DFT results

Formula  Symmetry  Case  Method  Remark  Result
ordered BiOBr0.5I0.5  No. 99  two-dimensional crystal, 1 layer  HSE06+D3(BJ)  -  computed direct gap E_g,dir 2.911 eV; directional harmonic mean hole mass ⟨1/m_h*⟩⁻¹ 0.427 mₑ
Ti2Mo3  No. 12  -  DFT-r2SCAN  -  density of states N(E) averaged over approximately E_F ± 0.2 eV 1.008 states/eV per atom
Be3ZnSe4  No. 215  -  DFT-r2SCAN  -  length of lattice vector a 5.293 Å
PdAl4Si(110)  No. 141  8.4 Å film  DFT-r2SCAN  -  surface energy γ 1.15 J m-2
La2Ir4AlSn3  P-4m2  neutral H interstitial, 30-atom cell, from the pure elements  DFT-HSE06  doubtful: it includes the strain energy of another functional's geometry  defect formation enthalpy ΔH_f -0.38 eV
PtBiSe(001)  No. 198  12.9 Å film  MS-PBEl  -  work function 4.38 eV
RbHg2AlTe4  No. 23  -  DFT-PBEsol  -  atomic volume 35.8 Å³ per atom
BaSr2Te3  No. 15  -  DFT-PBEsol  -  polycrystalline transverse sound velocity 1.991 km s⁻¹; Θ_D (elastic) 195.8 K
CaIn3Bi2  No. 15  -  DFT-HSE06  -  density of states N(E) averaged over approximately E_F ± 0.4 eV 0.332 states/eV per atom
Al7As5Sb2  No. 44  -  SevenNet-l3i5+D3(BJ) (machine-learned potential)  -  bulk modulus 65 GPa
K3ZrTa2O9  No. 164  neutral potassium monovacancy (site 1 of 2), 45-atom cell, from the pure elements  DFT-PBEsol  -  defect formation enthalpy ΔH_f 4.69 eV
Sr2RhGa(11-20)  No. 160  8.6 Å film  DFT-r2SCAN  -  mean NN distance 2.727 Å; slab thickness between the outermost nuclei 6.572 Å; shortest nearest-neighbor distance 2.376 Å